Simulation summary

formula; case; theory; remark; initial-state O 1s binding-energy shift (relative to its element's mean in the defect-free film) [eV]; initial-state O 1s binding-energy shift (relative to the same atom without the defect) [eV]
low-density a-InGaZnO₄ (ρ = 5.24 g/cm³); "O atom (bonded to 2 Ga and 1 Zn; 3.58 Å from the defect) at interstitial H (charge -1; as a hydroxyl; nearest metals Zn at 2.7 Å, In at 2.7 Å, Ga at 3.0 Å, Ga at 3.1 Å and In at 3.2 Å)"; DFT-r2SCAN; "not checked against measurements; a learned potential made the glass; metals trap two of the electrons, and in HSE06 such forms are almost never as stable as charge +1; includes a lasting rearrangement of the glass; without the cell's charged background, about 0.2 eV higher per unit of positive charge; with the core hole its sign may differ"; -0.06; -0.10